## rock-salt VO in Fm-3m
rev-vdW-DF2 results
formation energy: -1.8 eV per atom
lab value: formation enthalpy -431 kJ/mol (NaCl type)

## Hf2Au in I4/mmm
revTPSS results
formation energy: -0.4 eV per atom

## MnP-type PdGe in Pnma
revPBE results
formation energy: -0.4 eV per atom

## alpha-ThC2 in C2/c
HSE06 hybrid DFT results
formation energy: -0.3 eV per atom
lab value: formation enthalpy -117.2 kJ/mol (monoclinic, 298 K)

## 312 MAX phase Ti3GeC2
LAK results
formation energy: -0.8 eV per atom

## TaCl3 in C2/m
LAK results
formation energy: -1.5 eV per atom
lab value: TaCl3 (phase not stated): formation enthalpy -540 kJ/mol (nonstoichiometric phase)

## AgNbO3 in Pbcm
LAK results
formation energy: -2.2 eV per atom

## C15 YFe2 in Fd-3m
r2SCAN+rVV10 results
formation energy: 0.0 eV per atom

## distorted-rutile NbO2 in I41/a
r2SCAN meta-GGA results
formation energy: -2.8 eV per atom
lab value: formation enthalpy -790 kJ/mol, or -2.73 eV/atom

## Hf3Ge2 in P4/mbm
revTPSS results
formation energy: -0.8 eV per atom

## Cd12Ge17B8O58 in P-4
revTPSS results
formation energy: -1.7 eV per atom

## A15 Nb3Au
PBE0 results
formation energy: -0.1 eV per atom